Calculated properties

- arsenic triselenide (space group P$\bar{3}$m1, no. 164), 2D sheet, N = 3 layers: GLLB-SC m$_e$* 0.11 m_0
- Cs$_2$K$_2$CdAsP (space group R3m, no. 160): DFT (LDA) calculated VBM–CBM gap 0.6 eV
- Ti$_4$RhAl$_3$ (space group P1, no. 1): DFT-PBEsol density of electronic states g(E) within roughly 0.4 eV on either side of the Fermi level 0.900 states/eV per atom
- Hf$_6$NO (space group P$\bar{3}$1c, no. 163), substitutional S impurity at the N site, 1 in every 4 substituted: SevenNet-l3i5 (machine-learned potential) substitution energy E$_{sub}$ 1.3 eV